compound, case, method, reacting Co-S distance at the transition state [Å], reacting Co-C distance at the transition state [Å]
bare (111) face of copper, "reaction [C4H9S]* + CoCp(CO)2 → [C4H9S]Co(C5H5)(CO)* + CO (CoCp(CO)2 = dicarbonyl(cyclopentadienyl)cobalt) at a full inhibitor layer of butanethiol (bound by BuSH → C4H9S* + ½ H2; 6.1 per nm²), less one molecule per cell,, 1.48 nm² supercell", r2SCAN+rVV10, 2.23, 2.97